{"compound": "Ca₂ScTaN₄", "space_group": "P2/m, No. 10", "method": "r2SCAN", "absolute value of the nuclear quadrupole coupling constant of tantalum [MHz]": 1648, "max. NQR freq. (Ta) [MHz]": 351}